Calculated properties

CdZnO2 in Cm, under +3% of biaxial strain in the (10-10) plane (on the ordered crystal's own axes) by GGA-PBE → theoretical E_LUMO − E_HOMO 0.016 eV
H4SnN2F2 in C2/m, neutral Sn vacancy, 36-atom cell by HSE06@PBE → theoretical E_LUMO − E_HOMO 1.919 eV, total spin moment per cell 4 μB, largest local magnetic moment (spin contribution) 0.314 μB
WMo3S8 in P-6m2, Re-for-Mo substitution (site 1 of 2), 11.1% Re by GGA-PBEsol → theoretical E_LUMO − E_HOMO 0.000 eV
Pb2SnSe3 in C2/m, Ga-for-Pb substitution (site 2 of 2), 25% Ga by r²SCAN → theoretical E_LUMO − E_HOMO 0.000 eV